Relaxed structures from a DFT study of these cases:
- a Si dangling bond (backed by two Si and one Ge, a centre of the Pb family) with B in place of the Si near the interface of SiO2 on Si0.75Ge0.25(001) strained to Si
- a Si dangling bond (backed by two Si and one Ge, a centre of the Pb family) near the interface of SiO2 on Si0.75Ge0.25(001) strained to Si

They can include metastable forms and reference structures, such as a clean host or a free molecule. Learned potentials proposed many of the starting structures, and made any amorphous part.

A periodic cell (BGe20H5O69Si112, charge -1, net moment 1 μB), relaxed in r2SCAN:
207
Lattice="10.8886 0 0 0 10.8886 0 0.5327 0.1803 30.2467" pbc="T T T"
O 2.821 8.196 0.142
O 8.334 2.71 0.248
Si 4.411 4.124 0.634
Si 1.659 7.104 0.59
Si 3.942 9.319 0.625
Si 1.288 1.292 0.708
Si 9.154 9.115 0.747
Si 7.254 1.57 0.766
Si 9.447 3.786 0.832
Si 7.467 7.384 0.764
Si 2.821 5.42 1.845
Si 5.591 8.208 1.942
Si 2.831 0.039 1.967
Si 8.333 5.528 1.973
Si 0.107 8.207 1.968
Si 5.689 2.776 2.055
Si 8.3 10.855 2.099
Si 0.057 2.619 2.176
Si 4.225 1.402 3.326
Si 1.516 4.073 3.323
Si 4.218 6.776 3.262
Si 1.485 9.552 3.35
Si 7.013 4.151 3.404
Si 9.716 6.807 3.381
Si 6.865 9.551 3.413
Si 9.628 1.282 3.521
Si 2.891 2.759 4.716
Si 2.889 8.171 4.663
Si 8.313 8.187 4.718
Si 8.327 2.756 4.788
Ge 0.158 5.413 4.769
Ge 5.549 5.448 4.751
Ge 0.14 10.824 4.846
Ge 5.524 10.911 4.795
Ge 1.558 6.831 6.142
Ge 1.541 1.392 6.162
Ge 6.951 1.406 6.187
Si 4.21 4.074 6.166
Si 9.683 4.056 6.19
Ge 6.966 6.836 6.157
Si 4.179 9.494 6.153
Si 9.63 9.475 6.199
Si 8.326 5.425 7.536
Si 0.138 8.152 7.544
Si 5.57 8.188 7.548
Si 2.87 10.867 7.542
Si 0.149 2.722 7.573
Si 5.569 2.753 7.563
Si 2.893 5.442 7.556
Si 8.315 10.88 7.56
Si 4.211 1.371 8.886
Si 9.663 1.362 8.933
Si 1.54 4.063 8.913
Si 6.973 4.078 8.917
Si 4.232 6.82 8.931
Si 9.677 6.786 8.898
Si 1.506 9.508 8.902
Si 6.947 9.527 8.919
Si 2.91 2.728 10.29
Si 8.323 2.737 10.311
Ge 5.599 5.426 10.319
Ge 11.031 5.401 10.292
Si 2.879 8.194 10.296
Si 8.332 8.156 10.251
Ge 5.55 10.901 10.292
Ge 11.027 10.854 10.314
Ge 1.564 1.361 11.706
Ge 6.924 1.401 11.728
Si 4.251 4.041 11.725
Si 9.683 4.054 11.722
Ge 1.548 6.781 11.699
Ge 7.003 6.825 11.725
Si 9.65 9.459 11.679
Si 4.196 9.555 11.712
Si 5.586 8.226 13.036
Si 8.261 10.803 13.005
Si 11.068 2.715 13.071
Si 2.955 5.426 13.089
Si 8.364 5.419 13.119
Si 11.002 8.101 13.06
Si 5.562 2.747 13.204
Si 2.885 10.892 13.167
Si 9.636 1.278 14.268
Si 1.588 4.06 14.426
Si 4.273 6.897 14.414
Si 1.504 9.403 14.394
Si 7.001 4.122 14.526
Si 9.679 6.793 14.519
Si 6.902 9.541 14.459
Si 4.217 1.37 14.618
Si 10.935 10.737 15.6
Si 8.376 2.615 15.723
Ge 11.15 5.438 15.843
Si 8.285 8.202 15.819
Ge 5.809 5.75 15.856
Si 2.99 8.282 15.85
Si 3.059 2.963 15.958
Ge 5.489 10.774 16.01
O 1.105 0.876 16.319
B 4.253 9.371 16.902
Si 10.1 3.619 16.973
Si 4.245 4.6 17.085
Si 1.903 6.631 17.143
Si 9.44 9.742 17.097
Si 7.264 1.097 17.159
Si 0.835 2.008 17.443
O 2.34 2.629 17.458
Ge 6.922 7.222 17.536
O 3.062 5.59 17.666
O 8.386 10.882 17.661
H 9.68 3.971 18.342
O 5.048 3.966 18.357
Si 5.21 8.683 18.442
O 10.038 8.966 18.421
O 6.836 1.996 18.464
O 1.154 7.205 18.478
O 0.335 1.219 18.769
Si 6.354 3.397 19.108
O 7.575 4.474 19.165
O 9.628 6.413 19.178
Si 10.668 7.669 19.171
Si 8.04 6.036 19.364
O 5.834 9.933 19.352
O 4.59 7.662 19.612
Si 10.925 1.252 20.347
O 5.872 3.108 20.614
O 9.333 1.202 20.7
O 11.043 8.142 20.679
O 0.67 2.621 20.899
Si 5.606 10.434 20.868
O 4.617 0.815 21.022
O 7.821 6.335 20.971
O 0.695 10.796 20.985
O 3.266 3.023 21.215
Si 4.519 7.709 21.227
Si 4.713 2.369 21.451
O 7.025 10.9 21.474
O 1.582 4.993 21.623
Si 10.92 9.455 21.611
O 3.016 7.303 21.681
O 4.938 9.207 21.706
Si 8.567 0.268 21.791
Si 1.788 3.375 21.775
O 9.336 9.733 21.849
O 5.499 6.666 21.988
Si 6.98 6.139 22.341
Si 2.329 6.111 22.521
O 6.951 4.589 22.842
O 5.185 2.557 22.997
O 0.753 9.192 23.03
O 8.676 0.981 23.235
O 1.546 2.849 23.284
O 3.481 5.298 23.326
O 1.341 6.715 23.645
O 7.578 7.001 23.591
Si 6.185 3.536 23.812
H 2.003 3.271 24.018
Si 0.613 8.056 24.164
O 9.957 7.707 24.39
Si 8.068 1.24 24.696
O 7.199 2.605 24.663
O 5.328 4.393 24.892
Si 3.912 5.155 24.864
Si 8.517 7.234 24.889
O 7.161 10.844 25.145
O 2.738 4.242 25.528
O 4.037 6.607 25.548
O 1.246 8.573 25.546
O 9.318 1.465 25.705
O 8.673 5.84 25.724
O 7.945 8.403 25.87
O 5.423 8.864 25.96
H 2.748 10.567 25.985
Si 6.872 9.59 26.139
O 0.749 2.717 26.38
Si 4.523 7.692 26.647
Si 2.084 9.43 26.631
Si 10.139 2.26 26.841
Si 2.028 3.597 26.829
O 9.334 3.634 27.181
Si 8.948 5.216 27.194
O 3.214 8.425 27.262
O 3.114 2.649 27.559
O 5.285 4.178 27.646
O 6.931 10.21 27.644
O 1.624 4.811 27.806
O 5.377 6.862 27.761
O 1.076 9.994 27.767
O 10.174 6.047 27.89
O 5.364 1.466 27.968
O 7.592 5.394 28.05
O 10.32 1.212 28.074
Si 4.565 2.844 28.242
Si 6.009 5.475 28.324
Si 6.153 0.254 28.717
Si 0.564 5.556 28.77
Si 11.005 10.803 28.786
O 9.911 9.776 29.412
O 1.364 6.757 29.503
O 5.105 10.207 29.528
H 7.722 7.328 29.574
O 7.218 0.957 29.7
O 4.423 3.139 29.83
O 10.896 4.478 29.828
O 5.761 5.388 29.931
H 2.362 2.425 29.983
O 0.951 0.39 30.081

A periodic cell (BGe20H5O69Si112), relaxed in r2SCAN:
207
Lattice="10.8886 0 0 0 10.8886 0 0.5327 0.1803 30.2467" pbc="T T T"
O 2.813 8.197 0.148
O 8.327 2.712 0.253
Si 4.403 4.125 0.635
Si 1.65 7.105 0.59
Si 3.933 9.32 0.626
Si 1.279 1.294 0.709
Si 9.144 9.116 0.749
Si 7.247 1.571 0.768
Si 9.44 3.788 0.833
Si 7.458 7.385 0.764
Si 2.813 5.422 1.847
Si 5.583 8.209 1.943
Si 2.823 0.042 1.966
Si 8.325 5.53 1.973
Si 0.099 8.21 1.968
Si 5.682 2.778 2.056
Si 8.293 10.857 2.101
Si 0.05 2.622 2.179
Si 4.218 1.403 3.325
Si 1.509 4.076 3.324
Si 4.21 6.778 3.262
Si 1.478 9.554 3.349
Si 7.006 4.152 3.404
Si 9.709 6.808 3.38
Si 6.858 9.552 3.413
Si 9.622 1.284 3.521
Si 2.885 2.761 4.715
Ge 5.542 5.449 4.75
Si 2.882 8.174 4.663
Si 8.306 8.188 4.717
Si 8.321 2.758 4.788
Ge 0.15 5.415 4.768
Ge 0.134 10.825 4.845
Ge 5.515 10.912 4.794
Ge 1.551 6.833 6.14
Ge 1.534 1.393 6.16
Ge 6.943 1.406 6.184
Si 4.204 4.075 6.163
Si 9.677 4.058 6.19
Ge 6.959 6.837 6.154
Si 4.172 9.497 6.154
Si 9.624 9.476 6.197
Si 8.319 5.429 7.534
Si 5.565 8.188 7.546
Si 11.02 8.153 7.543
Si 2.861 10.872 7.544
Si 0.144 2.723 7.57
Si 5.563 2.754 7.559
Si 2.885 5.443 7.551
Si 8.308 10.883 7.556
Si 4.206 1.376 8.888
Si 9.657 1.363 8.93
Si 1.535 4.064 8.909
Si 6.968 4.077 8.912
Si 4.225 6.818 8.927
Si 9.672 6.787 8.896
Si 1.498 9.509 8.902
Si 6.944 9.527 8.915
Si 2.905 2.735 10.292
Si 8.32 2.741 10.306
Ge 5.592 5.421 10.314
Ge 11.025 5.399 10.287
Si 2.872 8.192 10.29
Si 8.328 8.157 10.251
Ge 5.549 10.903 10.285
Ge 11.016 10.853 10.313
Ge 1.552 1.366 11.697
Ge 6.919 1.405 11.72
Si 4.247 4.048 11.732
Si 9.679 4.056 11.72
Ge 1.54 6.781 11.693
Ge 7.001 6.815 11.714
Si 9.642 9.458 11.685
Si 4.191 9.558 11.697
Si 5.58 8.225 13.016
Si 8.26 10.82 13.006
Si 11.063 2.716 13.071
Si 2.936 5.426 13.095
Si 8.36 5.418 13.119
Si 10.996 8.094 13.061
Si 2.881 10.894 13.147
Si 5.562 2.744 13.203
Si 9.643 1.279 14.277
Si 1.581 4.051 14.433
Si 4.297 6.88 14.402
Si 1.503 9.415 14.374
Si 6.911 9.515 14.435
Si 7.008 4.108 14.524
Si 9.678 6.783 14.522
Si 4.202 1.365 14.602
Si 10.942 10.734 15.608
Si 8.386 2.614 15.734
Si 2.961 8.248 15.832
Si 8.295 8.207 15.819
Ge 11.138 5.422 15.853
Ge 5.801 5.722 15.853
Si 3.056 2.953 15.964
Ge 5.514 10.784 15.988
O 1.122 0.857 16.336
B 4.343 9.289 16.827
Si 10.104 3.607 17
Si 4.234 4.589 17.096
Si 9.444 9.746 17.105
Si 7.277 1.104 17.174
Si 1.881 6.609 17.161
Si 0.842 1.992 17.461
O 2.348 2.614 17.466
Ge 6.915 7.207 17.5
O 3.058 5.587 17.672
O 8.384 10.879 17.671
O 5.035 3.96 18.365
H 9.686 3.958 18.371
O 10.04 8.972 18.425
O 6.826 1.999 18.468
O 1.14 7.202 18.487
Si 5.222 8.67 18.477
O 0.338 1.199 18.777
Si 6.344 3.4 19.118
O 7.557 4.489 19.143
O 9.594 6.43 19.156
Si 10.653 7.672 19.183
O 5.774 9.962 19.341
Si 8.017 6.043 19.38
O 4.596 7.653 19.622
Si 10.929 1.244 20.36
O 5.876 3.113 20.624
O 9.336 1.199 20.705
O 11.022 8.137 20.69
O 0.682 2.615 20.893
Si 5.589 10.447 20.881
O 4.611 0.829 21.037
O 7.802 6.34 20.976
O 0.696 10.783 20.99
O 3.27 3.041 21.218
Si 4.509 7.706 21.248
O 7.028 10.886 21.441
Si 4.711 2.385 21.47
O 1.571 4.993 21.63
Si 10.913 9.451 21.63
O 3.005 7.297 21.677
O 4.924 9.211 21.701
Si 8.562 0.27 21.798
Si 1.787 3.377 21.782
O 9.332 9.737 21.865
O 5.494 6.672 22
Si 6.975 6.143 22.363
Si 2.319 6.108 22.533
O 6.948 4.593 22.851
O 5.186 2.566 23.01
O 0.755 9.186 23.039
O 8.643 0.995 23.232
O 1.547 2.838 23.283
O 3.478 5.301 23.33
O 7.579 7.011 23.596
O 1.335 6.715 23.654
Si 6.184 3.545 23.833
H 1.986 3.259 24.03
Si 0.61 8.055 24.182
O 9.954 7.709 24.399
Si 8.057 1.244 24.707
O 7.193 2.613 24.683
O 5.324 4.409 24.9
Si 3.901 5.16 24.874
Si 8.514 7.238 24.903
O 7.152 10.845 25.148
O 2.729 4.238 25.528
O 4.019 6.613 25.555
O 1.246 8.574 25.558
O 9.316 1.462 25.701
O 8.662 5.841 25.729
O 7.941 8.409 25.877
O 5.418 8.863 25.959
H 2.74 10.574 25.993
Si 6.863 9.592 26.146
O 0.742 2.718 26.38
Si 2.082 9.436 26.644
Si 4.516 7.696 26.654
Si 10.132 2.26 26.842
Si 2.02 3.596 26.833
O 9.324 3.632 27.18
Si 8.939 5.213 27.199
O 3.212 8.433 27.274
O 3.104 2.649 27.563
O 6.921 10.212 27.649
O 5.274 4.18 27.65
O 1.617 4.813 27.807
O 5.372 6.863 27.763
O 1.07 9.997 27.778
O 10.165 6.046 27.893
O 5.357 1.469 27.972
O 10.31 1.213 28.076
O 7.584 5.392 28.056
Si 4.555 2.846 28.246
Si 6.001 5.476 28.328
Si 6.144 0.257 28.721
Si 0.557 5.557 28.77
Si 10.994 10.806 28.792
O 9.899 9.778 29.416
O 1.356 6.758 29.506
O 5.097 10.21 29.533
H 7.712 7.328 29.576
O 7.209 0.956 29.707
O 4.412 3.139 29.836
O 10.891 4.48 29.831
O 5.751 5.39 29.936
H 2.352 2.425 29.982
O 0.933 0.393 30.092

A periodic cell (BGe20H5O69Si112, charge -2), relaxed in r2SCAN:
207
Lattice="10.8886 0 0 0 10.8886 0 0.5327 0.1803 30.2467" pbc="T T T"
O 2.828 8.206 0.126
O 8.343 2.717 0.237
Si 1.671 7.118 0.605
Si 3.946 9.322 0.641
Si 1.31 1.308 0.729
Si 4.42 4.129 0.654
Si 7.267 1.582 0.782
Si 7.485 7.396 0.788
Si 9.165 9.122 0.762
Si 9.45 3.786 0.851
Si 2.828 5.427 1.85
Si 5.595 8.217 1.946
Si 2.841 0.04 1.979
Si 8.346 5.53 1.983
Si 0.112 8.216 1.979
Si 5.701 2.786 2.067
Si 8.308 10.858 2.106
Si 0.06 2.618 2.186
Si 4.229 1.416 3.328
Si 1.526 4.073 3.322
Si 4.218 6.795 3.264
Si 7.028 4.157 3.414
Si 9.72 6.818 3.389
Si 1.494 9.554 3.361
Si 6.873 9.553 3.419
Si 9.624 1.292 3.532
Si 2.896 2.766 4.71
Ge 5.545 5.451 4.747
Si 2.894 8.174 4.663
Si 8.317 8.191 4.709
Si 8.327 2.765 4.791
Ge 0.155 5.407 4.766
Ge 0.137 10.826 4.848
Ge 5.52 10.911 4.793
Ge 1.562 6.829 6.141
Ge 1.548 1.397 6.161
Ge 6.953 1.408 6.188
Si 4.21 4.075 6.166
Si 9.682 4.055 6.198
Ge 6.97 6.842 6.155
Si 4.18 9.49 6.155
Si 9.628 9.471 6.198
Si 8.322 5.42 7.532
Si 11.02 8.145 7.533
Si 5.565 8.184 7.541
Si 2.871 10.863 7.534
Si 0.146 2.72 7.567
Si 5.563 2.754 7.554
Si 2.892 5.434 7.55
Si 8.311 10.873 7.552
Si 4.202 1.38 8.874
Si 9.654 1.365 8.919
Si 1.538 4.058 8.906
Si 6.967 4.075 8.909
Si 4.224 6.821 8.922
Si 9.667 6.789 8.891
Si 1.503 9.502 8.888
Si 6.941 9.522 8.913
Si 8.322 8.153 10.246
Si 2.902 2.724 10.285
Si 8.315 2.735 10.3
Ge 5.582 5.416 10.31
Ge 11.017 5.395 10.28
Si 2.87 8.191 10.284
Ge 11.016 10.848 10.297
Ge 5.539 10.901 10.279
Ge 1.553 1.355 11.697
Ge 6.919 1.397 11.719
Si 4.242 4.029 11.725
Si 9.674 4.048 11.714
Ge 1.539 6.777 11.687
Ge 6.993 6.815 11.715
Si 9.645 9.454 11.669
Si 4.186 9.552 11.7
Si 10.991 8.093 13.048
Si 5.576 8.224 13.021
Si 8.258 10.799 12.994
Si 11.058 2.709 13.061
Si 2.947 5.422 13.08
Si 8.353 5.409 13.111
Si 5.551 2.733 13.196
Si 2.872 10.883 13.155
Si 9.625 1.278 14.262
Si 1.579 4.055 14.414
Si 4.265 6.9 14.402
Si 1.488 9.4 14.385
Si 6.895 9.533 14.444
Si 6.987 4.113 14.516
Si 9.667 6.786 14.508
Si 4.201 1.36 14.607
Si 10.92 10.733 15.592
Si 8.361 2.609 15.718
Ge 11.138 5.432 15.834
Ge 5.793 5.743 15.846
Si 8.275 8.198 15.81
Si 2.972 8.279 15.849
Si 3.049 2.957 15.946
Ge 5.478 10.767 16.003
O 1.095 0.853 16.335
B 4.285 9.327 16.871
Si 10.088 3.614 16.965
Si 4.233 4.593 17.077
Si 1.89 6.62 17.139
Si 9.426 9.736 17.088
Si 7.254 1.091 17.157
Si 0.824 2.005 17.436
O 2.33 2.624 17.45
Ge 6.915 7.209 17.521
O 3.05 5.58 17.667
O 8.374 10.875 17.666
H 9.676 3.961 18.34
O 5.037 3.96 18.353
Si 5.213 8.667 18.442
O 10.029 8.962 18.416
O 6.825 1.987 18.47
O 1.145 7.196 18.478
O 0.331 1.234 18.778
Si 6.343 3.392 19.103
O 7.564 4.469 19.167
O 9.617 6.409 19.179
Si 10.657 7.665 19.164
Si 8.028 6.032 19.362
O 5.822 9.927 19.35
O 4.59 7.653 19.617
Si 10.919 1.254 20.352
O 5.86 3.11 20.613
O 9.326 1.2 20.704
O 11.032 8.14 20.674
O 0.661 2.615 20.926
Si 5.6 10.43 20.867
O 4.614 0.812 21.024
O 7.812 6.332 20.971
O 0.688 10.792 20.981
O 3.258 3.014 21.231
Si 4.517 7.704 21.231
Si 4.71 2.367 21.456
O 7.021 10.892 21.47
O 1.579 4.988 21.636
Si 10.914 9.451 21.607
O 3.014 7.296 21.684
O 4.929 9.206 21.706
Si 8.561 0.265 21.795
Si 1.783 3.37 21.794
O 9.332 9.731 21.852
O 5.497 6.669 21.999
Si 6.981 6.139 22.347
Si 2.327 6.109 22.531
O 6.949 4.588 22.844
O 5.19 2.551 22.999
O 0.756 9.19 23.021
O 8.668 0.98 23.236
O 1.546 2.85 23.305
O 3.48 5.299 23.335
O 1.335 6.716 23.648
O 7.585 6.999 23.595
Si 6.186 3.534 23.817
H 1.993 3.279 24.043
Si 0.613 8.063 24.166
O 9.956 7.723 24.388
Si 8.075 1.243 24.705
O 7.202 2.607 24.665
O 5.327 4.391 24.892
Si 3.913 5.16 24.876
Si 8.521 7.239 24.897
O 7.17 10.848 25.156
O 2.737 4.253 25.539
O 4.05 6.616 25.546
O 1.255 8.584 25.539
O 9.333 1.478 25.696
O 8.688 5.847 25.726
O 7.946 8.408 25.874
O 5.428 8.872 25.968
H 2.763 10.567 25.98
Si 6.877 9.597 26.158
O 0.758 2.728 26.387
Si 2.09 9.439 26.633
Si 4.53 7.697 26.656
Si 10.148 2.268 26.847
Si 2.036 3.605 26.849
O 9.336 3.641 27.175
Si 8.96 5.224 27.203
O 3.214 8.425 27.259
O 3.128 2.656 27.563
O 5.295 4.185 27.646
O 6.937 10.218 27.657
O 1.631 4.819 27.821
O 5.383 6.865 27.762
O 1.078 10.01 27.754
O 10.188 6.052 27.89
O 5.375 1.472 27.967
O 7.598 5.405 28.044
O 10.322 1.216 28.07
Si 4.579 2.851 28.253
Si 6.017 5.479 28.337
Si 6.159 0.263 28.737
Si 0.572 5.565 28.792
Si 11.02 10.817 28.796
O 9.933 9.792 29.421
O 1.373 6.767 29.512
O 5.106 10.218 29.536
H 7.729 7.33 29.6
O 7.223 0.973 29.709
O 4.443 3.146 29.835
O 10.894 4.485 29.836
O 5.77 5.391 29.936
H 2.384 2.459 30.02
O 0.992 0.419 30.059

A periodic cell (BGe20H5O69Si112), relaxed in HSE06:
207
Lattice="10.8886 0 0 0 10.8886 0 0.5327 0.1803 30.2467" pbc="T T T"
O 2.822 8.19 0.177
O 8.325 2.713 0.283
Si 4.411 4.132 0.644
Si 1.66 7.098 0.612
Si 1.284 1.284 0.722
Si 3.939 9.315 0.65
Si 7.247 1.569 0.785
Si 7.47 7.384 0.794
Si 9.156 9.118 0.768
Si 9.44 3.785 0.857
Si 2.826 5.424 1.866
Si 2.818 0.029 1.986
Si 8.328 5.526 1.998
Si 0.104 8.202 1.983
Si 5.59 8.206 1.962
Si 5.68 2.774 2.065
Si 8.296 10.856 2.115
Si 0.056 2.614 2.188
Si 4.215 1.4 3.333
Si 1.516 4.07 3.331
Si 4.216 6.779 3.279
Si 7.005 4.147 3.415
Si 9.712 6.806 3.395
Si 1.48 9.544 3.366
Si 6.864 9.549 3.424
Si 9.624 1.282 3.532
Si 2.887 2.758 4.722
Si 2.887 8.171 4.675
Si 8.31 8.187 4.724
Si 8.323 2.756 4.794
Ge 0.156 5.409 4.774
Ge 5.544 5.445 4.761
Ge 5.516 10.91 4.8
Ge 0.134 10.82 4.854
Ge 1.554 6.828 6.148
Ge 1.535 1.391 6.165
Ge 6.944 1.404 6.188
Si 4.204 4.071 6.17
Si 9.679 4.055 6.194
Ge 6.961 6.835 6.161
Si 4.173 9.495 6.161
Si 9.624 9.473 6.205
Si 8.322 5.425 7.536
Si 5.565 8.187 7.549
Si 11.02 8.15 7.544
Si 2.863 10.868 7.547
Si 0.143 2.721 7.573
Si 5.564 2.752 7.561
Si 2.888 5.439 7.556
Si 8.309 10.879 7.559
Si 4.206 1.375 8.886
Si 9.655 1.361 8.928
Si 1.535 4.061 8.909
Si 6.969 4.074 8.909
Si 4.225 6.818 8.926
Si 9.671 6.786 8.894
Si 1.498 9.505 8.899
Si 6.946 9.525 8.915
Si 8.329 8.155 10.245
Si 2.905 2.733 10.286
Si 8.319 2.738 10.302
Ge 5.592 5.419 10.308
Ge 11.025 5.399 10.283
Si 2.87 8.191 10.285
Ge 5.55 10.902 10.281
Ge 11.014 10.851 10.307
Ge 1.552 1.363 11.689
Ge 6.918 1.404 11.719
Si 4.245 4.045 11.724
Si 9.676 4.055 11.71
Ge 1.539 6.781 11.69
Ge 6.999 6.815 11.707
Si 9.64 9.456 11.678
Si 4.186 9.557 11.688
Si 5.574 8.224 13.002
Si 8.26 10.814 12.999
Si 11.06 2.715 13.054
Si 2.937 5.423 13.085
Si 8.357 5.415 13.105
Si 10.993 8.098 13.054
Si 2.88 10.891 13.138
Si 5.556 2.744 13.195
Si 9.647 1.278 14.26
Si 1.577 4.047 14.412
Si 4.293 6.881 14.388
Si 1.502 9.419 14.368
Si 6.903 9.511 14.421
Si 7.004 4.109 14.506
Si 9.67 6.785 14.504
Si 4.195 1.363 14.591
Si 10.936 10.735 15.596
Si 8.382 2.611 15.704
Ge 11.134 5.421 15.821
Ge 5.798 5.724 15.835
Si 2.957 8.241 15.815
Si 8.279 8.199 15.799
Si 3.042 2.95 15.944
Ge 5.513 10.782 15.969
O 1.106 0.838 16.357
B 4.344 9.279 16.816
Si 10.095 3.608 16.964
Si 7.276 1.107 17.148
Si 4.224 4.586 17.07
Si 1.873 6.603 17.137
Si 9.429 9.739 17.073
O 2.334 2.617 17.442
Si 0.83 2 17.451
Ge 6.91 7.202 17.491
O 3.05 5.585 17.644
O 8.379 10.879 17.637
O 5.035 3.96 18.331
H 9.663 3.975 18.325
O 6.825 2.009 18.433
O 10.03 8.959 18.383
O 1.123 7.195 18.455
Si 5.221 8.665 18.476
O 11.212 1.252 18.789
Si 6.336 3.4 19.093
O 7.547 4.489 19.133
O 9.585 6.434 19.153
Si 10.644 7.673 19.156
O 5.761 9.962 19.333
Si 8.012 6.038 19.376
O 4.604 7.654 19.627
Si 10.918 1.268 20.369
O 5.854 3.11 20.592
O 9.328 1.216 20.72
O 11.024 8.158 20.65
O 0.667 2.628 20.925
Si 5.583 10.45 20.871
O 4.604 0.829 21.023
O 7.798 6.327 20.97
O 0.686 10.798 20.972
O 3.257 3.035 21.219
Si 4.516 7.712 21.251
O 7.023 10.887 21.425
Si 4.701 2.384 21.451
Si 10.906 9.461 21.599
O 1.575 4.995 21.655
O 3.017 7.292 21.676
O 4.917 9.221 21.695
Si 8.553 0.267 21.792
Si 1.785 3.38 21.801
O 9.325 9.737 21.829
O 5.512 6.699 22.012
Si 6.985 6.146 22.365
Si 2.324 6.118 22.543
O 6.931 4.6 22.854
O 5.188 2.563 22.984
O 0.741 9.195 23.009
O 8.633 0.958 23.24
O 1.563 2.839 23.301
O 3.477 5.318 23.348
O 1.338 6.742 23.65
O 7.614 6.999 23.595
Si 6.173 3.537 23.821
H 1.978 3.277 24.048
Si 0.616 8.085 24.17
O 9.967 7.737 24.421
Si 8.052 1.239 24.709
O 7.187 2.604 24.658
O 5.305 4.375 24.898
Si 3.899 5.154 24.886
Si 8.531 7.248 24.909
O 7.147 10.853 25.175
O 2.716 4.249 25.539
O 1.272 8.628 25.524
O 4.043 6.599 25.571
O 9.313 1.48 25.693
O 8.691 5.86 25.743
O 7.936 8.416 25.872
O 5.419 8.857 25.982
H 2.775 10.597 26.041
Si 6.86 9.594 26.162
O 0.746 2.713 26.395
Si 2.093 9.449 26.648
Si 4.519 7.687 26.668
Si 10.132 2.26 26.842
Si 2.019 3.597 26.845
O 9.332 3.638 27.182
Si 8.952 5.219 27.208
O 3.205 8.42 27.268
O 3.116 2.66 27.567
O 5.296 4.174 27.664
O 6.911 10.211 27.666
O 1.61 4.8 27.828
O 5.367 6.856 27.782
O 1.065 9.988 27.777
O 10.173 6.041 27.918
O 5.351 1.468 28.006
O 10.302 1.198 28.062
O 7.591 5.403 28.053
Si 4.561 2.852 28.26
Si 6.012 5.474 28.339
Si 6.144 0.256 28.744
Si 0.561 5.549 28.795
Si 10.996 10.803 28.79
O 9.913 9.778 29.437
O 1.37 6.739 29.532
H 7.729 7.317 29.608
O 5.106 10.21 29.565
O 7.211 0.956 29.724
O 4.404 3.162 29.843
O 10.888 4.483 29.859
O 5.77 5.386 29.945
H 2.392 2.415 30.018
O 0.942 0.408 30.076
